Calculated properties

Formula, System, Theory, Average Bader charge per Mg atom [e], Average Bader charge per Hf atom [e], Average Bader charge per Zr atom [e], Average Bader charge per O atom [e]
polar o-Hf0.5Zr0.5O2 with 6.25% of the cations replaced by Mg and 3.12% of the O sites left vacant as compensation, "(111) film, biaxial strain ε = -2%, one quasi-random cation arrangement in a Hf15Zr15Mg2O62 cell", r²SCAN+rVV10, 1.77, 2.72, 2.68, -1.36